amorphous InGaZnO4, O atom (bonded to 2 In and 2 Zn; 2.76 Å from the defect) at an O vacancy holding two H (charge +2; as one H on metal and a hydroxyl; the missing O was bonded to 3 In and 1 Ga; nearest metals In at 2.1 Å, In at 2.2 Å, Ga at 2.3 Å, In at 2.4 Å and Ga at 3.4 Å) by r²SCAN (remark: such values missed their lab check; a learned potential made the glass) → quadrupole coupling C_Q of ¹⁷O 1.93 MHz, field-gradient asymmetry η 0.35